Relaxed structures from a DFT study of these cases:
- the reaction Sn* + N2H4(g) → Sn(N2H4)* at a top Sn atom (originally bonded to 5 O and 1 F) on fluorinated rutile SnO2(110), with 9.3 F per nm²
- the reaction Sn(N2H4)* + 4 F* → Sn vacancy + SnF4(N2H4)(g) at a top Sn atom (originally bonded to 5 O and 1 F) on fluorinated rutile SnO2(110), with 9.3 F per nm²
- the reaction Sn* + 4 F* → Sn vacancy + SnF4(g) at a top Sn atom (originally bonded to 5 O and 1 F) on fluorinated rutile SnO2(110), with 9.3 F per nm²
- the reaction Sn* + 4 F* + N2H4(g) → Sn vacancy + SnF4(N2H4)(g) at a top Sn atom (originally bonded to 5 O and 1 F) on fluorinated rutile SnO2(110), with 9.3 F per nm²
- a top Sn atom (originally bonded to 5 O and 1 F) carrying 1 N2H4 on fluorinated rutile SnO2(110), with 9.3 F per nm²

They can include metastable forms and reference structures, such as a clean host or a free molecule. Learned potentials proposed many of the starting structures, and made any amorphous part.

A slab (F24H4N2O84Sn48), relaxed in r2SCAN+rVV10 with the first 78 atoms held:
162
Lattice="11.7086 0 0 4.0184 10.9974 0 0 0 35" pbc="T T F"
F 2.622 1.834 6.001
F 5.241 3.667 6.001
F 7.865 5.499 6.001
F 10.487 7.33 6.001
F 13.108 9.16 6
F 4.019 10.996 6
F 7.162 0.92 6.77
F 9.783 2.751 6.77
F 12.404 4.586 6.769
F 3.317 6.419 6.77
F 5.939 8.251 6.77
F 8.559 10.085 6.769
Sn 11.705 0.003 7.896
Sn 2.618 1.837 7.897
Sn 5.239 3.67 7.898
Sn 7.86 5.502 7.898
Sn 10.481 7.336 7.897
Sn 13.102 9.168 7.897
O 9.626 0.187 8.003
O 4.697 1.655 8.011
O 12.247 2.02 8.004
O 7.318 3.487 8.01
O 3.159 3.853 8.006
O 9.939 5.321 8.011
O 5.781 5.686 8.006
O 12.56 7.154 8.012
O 8.402 7.519 8.005
O 3.473 8.987 8.01
O 11.023 9.352 8.005
O 6.094 10.82 8.011
Sn 5.851 0.004 8.1
Sn 8.472 1.837 8.101
Sn 11.093 3.67 8.098
Sn 13.714 5.503 8.1
Sn 4.627 7.336 8.1
Sn 7.248 9.169 8.099
O 7.161 0.921 9.353
O 9.782 2.755 9.352
O 12.402 4.587 9.352
O 3.316 6.42 9.352
O 5.937 8.254 9.352
O 8.558 10.087 9.352
O 11.704 0.006 9.982
O 2.617 1.838 9.983
O 5.239 3.671 9.983
O 7.86 5.503 9.983
O 10.481 7.336 9.983
O 13.102 9.17 9.983
Sn 1.308 0.92 11.277
Sn 3.929 2.753 11.277
Sn 6.55 4.586 11.278
Sn 9.171 6.419 11.278
Sn 11.792 8.252 11.277
Sn 14.413 10.085 11.277
O 9.217 0.772 11.363
Sn 7.162 0.921 11.416
O 5.106 1.071 11.364
O 11.839 2.604 11.364
Sn 9.783 2.753 11.415
O 7.727 2.903 11.363
O 2.751 4.437 11.364
Sn 12.404 4.586 11.414
O 10.348 4.736 11.364
O 5.373 6.27 11.362
Sn 3.317 6.42 11.415
O 12.969 6.569 11.362
O 7.994 8.103 11.363
Sn 5.938 8.252 11.415
O 3.882 8.402 11.363
O 10.614 9.936 11.362
Sn 8.559 10.085 11.415
O 6.503 10.235 11.362
O 11.706 0.004 12.594
O 2.618 1.837 12.595
O 5.239 3.671 12.595
O 7.86 5.504 12.595
O 10.482 7.336 12.595
O 13.102 9.169 12.594
O 7.161 0.921 13.443
O 9.784 2.756 13.442
O 12.413 4.594 13.45
O 8.548 10.081 13.449
O 3.309 6.423 13.456
O 5.935 8.26 13.457
Sn 11.704 0.009 14.628
Sn 2.618 1.835 14.613
Sn 10.481 7.332 14.617
Sn 13.1 9.171 14.626
Sn 5.847 0.003 14.739
O 9.649 0.154 14.673
O 4.679 1.7 14.711
O 12.273 1.989 14.66
O 7.302 3.514 14.665
Sn 5.254 3.684 14.678
Sn 11.097 3.673 14.746
O 3.191 3.82 14.728
O 9.902 5.353 14.709
Sn 7.843 5.497 14.683
O 5.799 5.662 14.659
O 12.539 7.19 14.687
O 8.421 7.481 14.717
O 3.447 9.026 14.695
O 11.043 9.316 14.667
O 6.068 10.848 14.681
Sn 8.475 1.84 14.752
Sn 13.718 5.507 14.785
Sn 4.625 7.341 14.767
Sn 7.243 9.166 14.78
O 7.181 0.876 16.029
O 9.819 2.715 16.033
O 12.371 4.605 16.048
O 8.56 10.111 16.049
O 3.324 6.437 16.07
O 5.929 8.251 16.077
O 11.694 0.017 16.696
O 2.574 1.813 16.661
O 10.49 7.369 16.669
O 13.091 9.19 16.694
O 5.303 3.727 16.766
O 7.784 5.481 16.772
Sn 3.877 2.792 17.83
O 7.745 2.904 17.865
O 2.692 4.436 17.93
Sn 9.154 6.461 17.871
Sn 11.788 8.266 17.939
Sn 14.423 10.07 17.935
Sn 1.286 0.931 17.959
O 5.075 1.137 18.014
O 10.3 4.776 18.026
O 12.936 6.63 18.034
O 8.029 8.161 17.996
O 9.237 0.716 18.105
Sn 7.162 0.943 18.078
O 11.842 2.582 18.053
Sn 9.782 2.764 18.1
Sn 12.367 4.622 18.135
O 3.864 8.428 18.059
O 10.643 9.928 18.098
Sn 8.536 10.137 18.124
O 6.466 10.288 18.064
O 5.399 6.23 18.156
Sn 3.319 6.402 18.156
Sn 5.952 8.239 18.164
Sn 6.57 4.556 18.301
F 2.599 1.859 19.234
F 10.477 7.363 19.244
F 11.685 0.003 19.292
F 4.81 3.687 19.314
F 7.957 5.869 19.325
F 13.096 9.184 19.298
F 9.71 2.679 20.023
F 12.369 4.593 20.036
F 8.686 10.281 20.046
F 6.976 3.88 20.111
F 3.228 6.427 20.055
F 5.981 8.345 20.063
N 6.967 1.118 20.267
H 6.849 2.135 20.427
H 6.089 0.646 20.512
H 8.81 1.229 20.987
H 12.205 10.695 20.968
N 7.981 0.668 21.177

A slab (F24H4N2O84Sn48), relaxed in r2SCAN+rVV10 with the first 78 atoms held:
162
Lattice="11.7086 0 0 4.0184 10.9974 0 0 0 35" pbc="T T F"
F 2.622 1.834 6.001
F 5.241 3.667 6.001
F 7.865 5.499 6.001
F 10.487 7.33 6.001
F 13.108 9.16 6
F 4.019 10.996 6
F 7.162 0.92 6.77
F 9.783 2.751 6.77
F 12.404 4.586 6.769
F 3.317 6.419 6.77
F 5.939 8.251 6.77
F 8.559 10.085 6.769
Sn 11.705 0.003 7.896
Sn 2.618 1.837 7.897
Sn 5.239 3.67 7.898
Sn 7.86 5.502 7.898
Sn 10.481 7.336 7.897
Sn 13.102 9.168 7.897
O 9.626 0.187 8.003
O 4.697 1.655 8.011
O 12.247 2.02 8.004
O 7.318 3.487 8.01
O 3.159 3.853 8.006
O 9.939 5.321 8.011
O 5.781 5.686 8.006
O 12.56 7.154 8.012
O 8.402 7.519 8.005
O 3.473 8.987 8.01
O 11.023 9.352 8.005
O 6.094 10.82 8.011
Sn 5.851 0.004 8.1
Sn 8.472 1.837 8.101
Sn 11.093 3.67 8.098
Sn 13.714 5.503 8.1
Sn 4.627 7.336 8.1
Sn 7.248 9.169 8.099
O 7.161 0.921 9.353
O 9.782 2.755 9.352
O 12.402 4.587 9.352
O 3.316 6.42 9.352
O 5.937 8.254 9.352
O 8.558 10.087 9.352
O 11.704 0.006 9.982
O 2.617 1.838 9.983
O 5.239 3.671 9.983
O 7.86 5.503 9.983
O 10.481 7.336 9.983
O 13.102 9.17 9.983
Sn 1.308 0.92 11.277
Sn 3.929 2.753 11.277
Sn 6.55 4.586 11.278
Sn 9.171 6.419 11.278
Sn 11.792 8.252 11.277
Sn 14.413 10.085 11.277
O 9.217 0.772 11.363
Sn 7.162 0.921 11.416
O 5.106 1.071 11.364
O 11.839 2.604 11.364
Sn 9.783 2.753 11.415
O 7.727 2.903 11.363
O 2.751 4.437 11.364
Sn 12.404 4.586 11.414
O 10.348 4.736 11.364
O 5.373 6.27 11.362
Sn 3.317 6.42 11.415
O 12.969 6.569 11.362
O 7.994 8.103 11.363
Sn 5.938 8.252 11.415
O 3.882 8.402 11.363
O 10.614 9.936 11.362
Sn 8.559 10.085 11.415
O 6.503 10.235 11.362
O 11.706 0.004 12.594
O 2.618 1.837 12.595
O 5.239 3.671 12.595
O 7.86 5.504 12.595
O 10.482 7.336 12.595
O 13.102 9.169 12.594
O 7.163 0.921 13.443
O 9.783 2.755 13.442
O 12.414 4.594 13.449
O 8.549 10.08 13.449
O 3.309 6.422 13.456
O 5.937 8.258 13.456
Sn 11.705 0.009 14.626
Sn 2.62 1.834 14.614
Sn 10.481 7.332 14.617
Sn 13.099 9.17 14.625
Sn 5.848 0.003 14.737
O 9.648 0.153 14.675
O 4.679 1.699 14.708
O 12.275 1.989 14.661
O 7.302 3.512 14.664
Sn 5.254 3.683 14.679
Sn 11.097 3.673 14.743
O 3.191 3.82 14.728
O 9.902 5.354 14.708
Sn 7.843 5.496 14.682
O 5.798 5.661 14.662
O 12.538 7.189 14.684
O 8.421 7.481 14.718
O 3.446 9.025 14.692
O 11.043 9.316 14.667
O 6.07 10.848 14.677
Sn 8.474 1.838 14.756
Sn 13.718 5.506 14.785
Sn 4.624 7.34 14.766
Sn 7.243 9.165 14.781
O 7.175 0.875 16.033
O 9.821 2.718 16.03
O 12.368 4.607 16.048
O 8.562 10.116 16.049
O 3.322 6.438 16.069
O 5.927 8.251 16.074
O 11.701 0.015 16.691
O 2.583 1.809 16.665
O 10.493 7.372 16.673
O 13.09 9.184 16.693
O 5.304 3.717 16.77
O 7.788 5.477 16.771
Sn 3.878 2.789 17.841
O 7.749 2.902 17.857
O 2.69 4.434 17.927
Sn 9.156 6.46 17.87
Sn 11.789 8.269 17.944
Sn 14.428 10.068 17.928
Sn 1.287 0.928 17.958
O 5.081 1.131 18.049
O 10.299 4.772 18.038
O 12.935 6.63 18.041
O 8.027 8.157 17.976
O 9.246 0.711 18.074
Sn 7.162 0.945 18.086
O 11.843 2.581 18.056
Sn 9.786 2.757 18.094
Sn 12.367 4.622 18.135
O 5.397 6.229 18.148
O 3.864 8.425 18.058
O 10.642 9.936 18.121
Sn 8.534 10.133 18.122
O 6.465 10.285 18.057
Sn 3.32 6.399 18.155
Sn 5.953 8.237 18.16
Sn 6.57 4.556 18.297
F 2.595 1.856 19.237
F 10.476 7.37 19.247
F 11.689 0 19.286
F 4.795 3.694 19.322
F 7.959 5.882 19.325
F 13.098 9.191 19.298
F 9.678 2.622 20.019
F 12.367 4.589 20.037
F 8.618 10.194 20.049
F 6.969 3.887 20.093
F 3.23 6.422 20.054
F 5.98 8.336 20.059
N 7.242 1.177 20.286
H 8.14 1.652 20.464
H 6.553 1.888 20.546
H 11.9 10.429 21.001
H 10.26 10.594 20.972
N 7.118 0.071 21.192

A slab (F24H4N2O84Sn48), relaxed in r2SCAN+rVV10 with the first 78 atoms held:
162
Lattice="11.7086 0 0 4.0184 10.9974 0 0 0 35" pbc="T T F"
F 2.622 1.834 6.001
F 5.241 3.667 6.001
F 7.865 5.499 6.001
F 10.487 7.33 6.001
F 13.108 9.16 6
F 4.019 10.996 6
F 7.162 0.92 6.77
F 9.783 2.751 6.77
F 12.404 4.586 6.769
F 3.317 6.419 6.77
F 5.939 8.251 6.77
F 8.559 10.085 6.769
Sn 11.705 0.003 7.896
Sn 2.618 1.837 7.897
Sn 5.239 3.67 7.898
Sn 7.86 5.502 7.898
Sn 10.481 7.336 7.897
Sn 13.102 9.168 7.897
O 9.626 0.187 8.003
O 4.697 1.655 8.011
O 12.247 2.02 8.004
O 7.318 3.487 8.01
O 3.159 3.853 8.006
O 9.939 5.321 8.011
O 5.781 5.686 8.006
O 12.56 7.154 8.012
O 8.402 7.519 8.005
O 3.473 8.987 8.01
O 11.023 9.352 8.005
O 6.094 10.82 8.011
Sn 5.851 0.004 8.1
Sn 8.472 1.837 8.101
Sn 11.093 3.67 8.098
Sn 13.714 5.503 8.1
Sn 4.627 7.336 8.1
Sn 7.248 9.169 8.099
O 7.161 0.921 9.353
O 9.782 2.755 9.352
O 12.402 4.587 9.352
O 3.316 6.42 9.352
O 5.937 8.254 9.352
O 8.558 10.087 9.352
O 11.704 0.006 9.982
O 2.617 1.838 9.983
O 5.239 3.671 9.983
O 7.86 5.503 9.983
O 10.481 7.336 9.983
O 13.102 9.17 9.983
Sn 1.308 0.92 11.277
Sn 3.929 2.753 11.277
Sn 6.55 4.586 11.278
Sn 9.171 6.419 11.278
Sn 11.792 8.252 11.277
Sn 14.413 10.085 11.277
O 9.217 0.772 11.363
Sn 7.162 0.921 11.416
O 5.106 1.071 11.364
O 11.839 2.604 11.364
Sn 9.783 2.753 11.415
O 7.727 2.903 11.363
O 2.751 4.437 11.364
Sn 12.404 4.586 11.414
O 10.348 4.736 11.364
O 5.373 6.27 11.362
Sn 3.317 6.42 11.415
O 12.969 6.569 11.362
O 7.994 8.103 11.363
Sn 5.938 8.252 11.415
O 3.882 8.402 11.363
O 10.614 9.936 11.362
Sn 8.559 10.085 11.415
O 6.503 10.235 11.362
O 11.706 0.004 12.594
O 2.618 1.837 12.595
O 5.239 3.671 12.595
O 7.86 5.504 12.595
O 10.482 7.336 12.595
O 13.102 9.169 12.594
O 7.163 0.921 13.443
O 9.784 2.754 13.442
O 12.414 4.593 13.449
O 8.549 10.08 13.449
O 3.309 6.422 13.456
O 5.937 8.258 13.456
Sn 11.705 0.009 14.627
Sn 2.62 1.834 14.615
Sn 10.481 7.332 14.618
Sn 13.099 9.17 14.626
Sn 5.848 0.003 14.737
O 9.649 0.153 14.675
O 4.679 1.699 14.709
O 12.275 1.989 14.661
O 7.302 3.512 14.665
Sn 5.254 3.683 14.679
Sn 11.097 3.673 14.744
O 3.191 3.819 14.728
O 9.902 5.353 14.709
Sn 7.844 5.495 14.683
O 5.799 5.66 14.662
O 12.538 7.189 14.685
O 8.421 7.481 14.718
O 3.446 9.025 14.693
O 11.043 9.316 14.668
O 6.07 10.848 14.678
Sn 8.474 1.838 14.757
Sn 13.718 5.506 14.785
Sn 4.625 7.34 14.766
Sn 7.243 9.165 14.781
O 7.175 0.875 16.032
O 9.822 2.717 16.03
O 12.368 4.606 16.048
O 8.562 10.116 16.048
O 3.322 6.437 16.069
O 5.927 8.251 16.073
O 11.702 0.014 16.691
O 2.582 1.809 16.665
O 10.493 7.371 16.673
O 13.091 9.184 16.693
O 5.304 3.717 16.77
O 7.788 5.476 16.771
Sn 3.878 2.789 17.84
O 7.748 2.901 17.854
O 2.691 4.433 17.928
Sn 9.156 6.46 17.871
Sn 11.789 8.268 17.943
Sn 14.428 10.068 17.928
Sn 1.287 0.929 17.959
O 5.08 1.131 18.046
O 10.299 4.772 18.038
O 12.935 6.63 18.04
O 8.028 8.158 17.976
O 9.245 0.71 18.076
Sn 7.162 0.945 18.086
O 11.843 2.581 18.057
Sn 9.785 2.757 18.096
Sn 12.367 4.621 18.135
O 5.397 6.229 18.148
O 3.864 8.425 18.057
O 10.643 9.935 18.118
Sn 8.534 10.133 18.121
O 6.465 10.285 18.057
Sn 3.32 6.399 18.155
Sn 5.953 8.236 18.16
Sn 6.571 4.556 18.297
F 2.597 1.855 19.237
F 10.477 7.37 19.247
F 11.688 0 19.286
F 4.798 3.691 19.322
F 7.958 5.884 19.326
F 13.099 9.189 19.298
F 9.674 2.625 20.02
F 12.366 4.589 20.037
F 8.626 10.195 20.049
F 6.974 3.885 20.09
F 3.231 6.421 20.054
F 5.98 8.337 20.059
N 7.229 1.171 20.287
H 8.114 1.666 20.473
H 6.519 1.858 20.551
H 11.924 10.429 20.986
H 10.28 10.564 20.963
N 7.13 0.054 21.185

A slab (F24H4N2O84Sn48), relaxed in r2SCAN+rVV10 with the first 78 atoms held:
162
Lattice="11.7086 0 0 4.0184 10.9974 0 0 0 35" pbc="T T F"
F 2.622 1.834 6.001
F 5.241 3.667 6.001
F 7.865 5.499 6.001
F 10.487 7.33 6.001
F 13.108 9.16 6
F 4.019 10.996 6
F 7.162 0.92 6.77
F 9.783 2.751 6.77
F 12.404 4.586 6.769
F 3.317 6.419 6.77
F 5.939 8.251 6.77
F 8.559 10.085 6.769
Sn 11.705 0.003 7.896
Sn 2.618 1.837 7.897
Sn 5.239 3.67 7.898
Sn 7.86 5.502 7.898
Sn 10.481 7.336 7.897
Sn 13.102 9.168 7.897
O 9.626 0.187 8.003
O 4.697 1.655 8.011
O 12.247 2.02 8.004
O 7.318 3.487 8.01
O 3.159 3.853 8.006
O 9.939 5.321 8.011
O 5.781 5.686 8.006
O 12.56 7.154 8.012
O 8.402 7.519 8.005
O 3.473 8.987 8.01
O 11.023 9.352 8.005
O 6.094 10.82 8.011
Sn 5.851 0.004 8.1
Sn 8.472 1.837 8.101
Sn 11.093 3.67 8.098
Sn 13.714 5.503 8.1
Sn 4.627 7.336 8.1
Sn 7.248 9.169 8.099
O 7.161 0.921 9.353
O 9.782 2.755 9.352
O 12.402 4.587 9.352
O 3.316 6.42 9.352
O 5.937 8.254 9.352
O 8.558 10.087 9.352
O 11.704 0.006 9.982
O 2.617 1.838 9.983
O 5.239 3.671 9.983
O 7.86 5.503 9.983
O 10.481 7.336 9.983
O 13.102 9.17 9.983
Sn 1.308 0.92 11.277
Sn 3.929 2.753 11.277
Sn 6.55 4.586 11.278
Sn 9.171 6.419 11.278
Sn 11.792 8.252 11.277
Sn 14.413 10.085 11.277
O 9.217 0.772 11.363
Sn 7.162 0.921 11.416
O 5.106 1.071 11.364
O 11.839 2.604 11.364
Sn 9.783 2.753 11.415
O 7.727 2.903 11.363
O 2.751 4.437 11.364
Sn 12.404 4.586 11.414
O 10.348 4.736 11.364
O 5.373 6.27 11.362
Sn 3.317 6.42 11.415
O 12.969 6.569 11.362
O 7.994 8.103 11.363
Sn 5.938 8.252 11.415
O 3.882 8.402 11.363
O 10.614 9.936 11.362
Sn 8.559 10.085 11.415
O 6.503 10.235 11.362
O 11.706 0.004 12.594
O 2.618 1.837 12.595
O 5.239 3.671 12.595
O 7.86 5.504 12.595
O 10.482 7.336 12.595
O 13.102 9.169 12.594
O 12.402 4.594 13.448
O 5.933 8.257 13.45
O 7.161 0.922 13.465
O 9.763 2.744 13.458
O 3.311 6.427 13.455
O 8.575 10.101 13.46
Sn 11.704 0.012 14.627
Sn 2.621 1.839 14.631
Sn 5.24 3.669 14.634
Sn 7.855 5.506 14.633
Sn 10.475 7.335 14.622
Sn 13.101 9.174 14.623
O 9.652 0.153 14.69
O 4.671 1.69 14.699
O 12.276 1.989 14.672
O 7.294 3.527 14.697
Sn 11.087 3.665 14.744
O 3.181 3.823 14.685
O 9.91 5.351 14.688
O 5.799 5.656 14.682
O 12.534 7.189 14.701
O 8.421 7.486 14.67
O 3.451 9.025 14.695
Sn 7.254 9.176 14.747
O 11.047 9.312 14.695
O 6.07 10.856 14.693
Sn 5.873 0.018 14.819
Sn 8.449 1.826 14.819
Sn 13.711 5.504 14.771
Sn 4.629 7.342 14.771
O 7.173 0.903 16.136
O 9.823 2.723 16.057
O 12.387 4.584 16.053
O 3.314 6.426 16.06
O 5.946 8.271 16.06
O 8.556 10.065 16.063
O 11.698 0.035 16.7
O 2.605 1.849 16.701
O 5.232 3.675 16.697
O 7.839 5.538 16.7
O 10.448 7.338 16.684
O 13.101 9.191 16.688
Sn 3.923 2.767 17.95
O 7.744 2.959 17.907
Sn 11.779 8.252 17.889
Sn 14.411 10.1 17.928
Sn 1.307 0.934 17.954
O 5.057 1.092 18.008
O 2.74 4.414 18.011
Sn 6.543 4.583 17.952
O 10.315 4.778 18.045
O 5.399 6.266 18.019
Sn 9.155 6.425 17.953
O 12.937 6.611 18.014
O 3.853 8.449 18.03
O 11.852 2.579 18.08
Sn 9.782 2.767 18.118
Sn 12.394 4.602 18.135
Sn 3.318 6.419 18.136
O 8.014 8.084 18.094
Sn 5.928 8.263 18.141
O 10.633 9.901 18.082
Sn 8.557 10.088 18.125
O 6.484 10.281 18.074
O 9.23 0.744 18.175
Sn 7.129 0.978 18.433
F 5.056 3.918 19.238
F 11.708 0.003 19.287
F 2.61 1.855 19.291
F 7.853 5.5 19.29
F 10.491 7.337 19.27
F 13.142 9.093 19.266
F 6.497 2.128 19.932
F 9.69 2.759 20.039
F 12.368 4.607 20.04
F 3.285 6.448 20.036
F 5.926 8.284 20.046
F 8.696 10.179 20.051
H 11.94 10.04 20.451
N 11.505 10.955 20.487
H 10.54 10.808 20.791
H 9.091 0.924 21.161
N 8.164 0.696 21.512
H 7.679 1.587 21.564
